Simulation summary

Q: What does harmonic transition-state theory on r²SCAN+rVV10//rev-vdW-DF2 give for the reaction cyclo[C(CHC)CHCHCHCH]* → CHCHCHC(CH)CHC* on Ru(0001) precovered with 2.0 CN per nm² (1.02 nm² surface supercell) (remark: the same calculation in rev-vdW-DF2 missed its lab check on clean surfaces' barriers)?
A: The log10 of the forward rate constant in s⁻¹ at 200 °C is 2.4, the log10 of the forward rate constant in s⁻¹ at 300 °C is 4.2, the log10 of the forward rate constant in s⁻¹ at 400 °C is 5.5 and the decadic logarithm of the backward rate coefficient in s⁻¹ at 300 °C is 7.1.

Task: estimate the harmonic transition-state theory on optB88-vdW//rev-vdW-DF2 result for H₂O(a) → OH(a) + H(a) on the Mo(110) surface with a preadsorbed fluorine density of 10.7 atoms/nm² (1.12 nm² surface supercell) (remark: the same calculation in rev-vdW-DF2 missed its lab check on clean surfaces' barriers; the layer has a lower arrangement that the search missed; the barrier may be too high, as the path starts above the reactants' lowest state).
Answer: log10 of the forward rate constant in s⁻¹ at 200 °C 4.7, log10 of the forward rate constant in s⁻¹ at 300 °C 6.2, log10 of the forward rate constant in s⁻¹ at 400 °C 7.3 and 300 °C reverse rate constant per site at unit coverages, log10(k/s⁻¹) -2.5

Q: What does harmonic transition-state theory on optB88-vdW//rev-vdW-DF2 give for the reaction Rh(acac)(CO)2* → Rh(acac)(CO)* + CO* on Rh(111) precovered with 5.7 NH per nm² (1.57 nm² cell, acac: acetylacetonate) (remark: the same calculation in rev-vdW-DF2 missed its lab check on clean surfaces' barriers; may be too fast, as any rise to the separated fragments isn't counted)?
A: The log10 of the forward rate constant in s⁻¹ at 200 °C is 9.6, the log10 of the forward rate constant in s⁻¹ at 300 °C is 10.2, the log10 of the forward rate constant in s⁻¹ at 400 °C is 10.7 and the log₁₀ of the reaction probability per gas-surface collision at 300 °C, without blocking by the layer is 0.0.